{"compound": "Si₂HCl₅", "space_group": "P2₁/c", "system": "at 1 GPa", "method": "vdW-DF2", "electron effective mass [electron masses]": 2.35}
{"compound": "C₁₄H₁₀N₄O₄", "space_group": "P1̄", "system": "-2.4% uniaxial strain along [100]", "method": "r²SCAN+D3(BJ)", "electron effective mass [electron masses]": 3.31}